DFT results

We ran DFT-HSE06 on La₈FeGa₂ intermetallic [P1̄] and found that its density of states within about 0.4 eV of the Fermi level is 0.742 states/eV per atom.

We ran HISS on a neutral Rh vacancy defect in Zr₂MoRh intermetallic [P4/mmm] (32-atom cell) and found that its density of states within about 0.4 eV of the Fermi level is 0.640 states/eV per atom.

When Hf substituting for Y (8-fold site) in Y10Ga3As3 [P-62m] (5% Hf) is calculated with rev-vdW-DF2, the density of states within about 0.4 eV of the Fermi level is 0.772 states/eV per atom.

When Cu substituting for Ni in InNiSn [F-43m] (1 in 8) is calculated with DFT (LDA), the density of states within about 0.4 eV of the Fermi level is 0.384 states/eV per atom.

When Y on a lattice site in tantalum metal [Im3̄m] (1 in 32) is calculated with SOGGA, the density of states within about 0.4 eV of the Fermi level is 1.280 states/eV per atom.

When a neutral Cu vacancy defect (6-fold site) in Y₃Cu₉Al₂ intermetallic [C2/m] (28-atom cell) is calculated with DFT-r2SCAN, the density of states within about 0.4 eV of the Fermi level is 0.494 states/eV per atom.

When a neutral Te vacancy defect in La₂NTe [Cccm] (32-atom cell) is calculated with DFT-HSE06, the density of states within about 0.4 eV of the Fermi level is 0.463 states/eV per atom.

When neutral Au on the Cu site in ZrAuCu₄ intermetallic [F4̄3m] (24-atom cell) is calculated with DFT-PBEsol, the density of states within about 0.4 eV of the Fermi level is 0.445 states/eV per atom.

We ran DFT-PBEsol on TiNiAl₂ intermetallic [P3m1] and found that its density of states within about 0.4 eV of the Fermi level is 0.675 states/eV per atom.

When a neutral Hf vacancy defect in HfPtAl intermetallic [P6̄2c] (36-atom cell) is calculated with DFT-PBEsol, the density of states within about 0.4 eV of the Fermi level is 0.469 states/eV per atom.

We ran DFT-PBEsol on Al substituting for Ge in LaZn2GaGe [Cmme] (1 in 6) and found that its density of states within about 0.4 eV of the Fermi level is 0.251 states/eV per atom.

We ran DFT-HSE06 on Pt substituting for Co in zirconium tantalum cobalt silicide (ZrTaCoSi₂) [I4̄m2] (1 in 5) and found that its density of states within about 0.4 eV of the Fermi level is 0.427 states/eV per atom, its spin polarisation near the Fermi level is 9.72 %, its net spin moment of the cell is 9.186 μB and its largest spin moment on one atom is 1.885 μB.

We ran r2SCAN+SOC on W substituting for Mo in molybdenum gallium silicide (Mo₆GaSi) [Pm3̄] (1 in 24) and found that its density of states within about 0.4 eV of the Fermi level is 0.445 states/eV per atom.

We ran DFT-r2SCAN on lutetium scandium hafnium nitride (LuSc₃HfN₄) [Cm] and found that its density of states within about 0.4 eV of the Fermi level is 0.324 states/eV per atom and its energy of mixing from Sc4HfN4 and Lu4HfN4 in the I4/m structure is 11.71 meV/atom.

When Pb substituting for Tl (site 2 of 2) in gold thallium antimonide (AuTlSb) [Pna2₁] (1 in 8) is calculated with AM05, the density of states within about 0.4 eV of the Fermi level is 0.332 states/eV per atom.

We ran DFT-r2SCAN on a neutral Sr vacancy defect in Ba₃Sr₃AgZn₂ intermetallic [P31m] (27-atom cell) and found that its density of states within about 0.4 eV of the Fermi level is 1.151 states/eV per atom.

When Li substituting for Cu (7-fold site) in strontium copper germanide (SrCu₃Ge₂) [P6₃/mmc] (1 in 18) is calculated with DFT-HSE06, the density of states within about 0.4 eV of the Fermi level is 0.333 states/eV per atom.

We ran DFT-PBEsol on Ce₂CuPtIn intermetallic [Pmc2₁] (remark: doubtful: the average over energy may be far from the value at the Fermi level itself, and can even change the other way) and found that its density of states within about 0.4 eV of the Fermi level is 3.457 states/eV per atom.

We ran DFT-PBEsol on Mo substituting for W in strontium tungsten fluoride (SrWF₅) [C2/c] (1 in 4) and found that its density of states within about 0.4 eV of the Fermi level is 0.094 states/eV per atom, its spin polarisation near the Fermi level is 26.41 %, its net spin moment of the cell is 12 μB and its largest spin moment on one atom is 1.874 μB.

When a neutral native Zn interstitial in LaAg₉Zn₃ intermetallic [P1̄] (26-atom cell) is calculated with vdW-DF-cx, the density of states within about 0.4 eV of the Fermi level is 0.377 states/eV per atom.

We ran DFT (LDA) on Li substituting for Zn (next to 1 Ge and 4 Zn) in strontium zinc germanide (Sr₂Zn₅Ge₃) [Cmm2] (1 in 15) and found that its density of states within about 0.4 eV of the Fermi level is 0.274 states/eV per atom.

We ran r2SCAN+D3(BJ) on ZrTiSe2Te2 [P3m1] and found that its density of states within about 0.4 eV of the Fermi level is 0.340 states/eV per atom.

When Mo substituting for Cr in chromium tungsten nitride (CrWN₂) [Cm] (1 in 8) is calculated with vdW-DF-cx, the density of states within about 0.4 eV of the Fermi level is 0.484 states/eV per atom, the spin polarisation near the Fermi level is 4.41 %, the net spin moment of the cell is 1.714 μB and the largest spin moment on one atom is 2.421 μB.

When Au substituting for Rh in Nb₃Rh intermetallic [Pm3̄n] (25% Au) is calculated with DFT-PBEsol, the density of states within about 0.4 eV of the Fermi level is 0.998 states/eV per atom.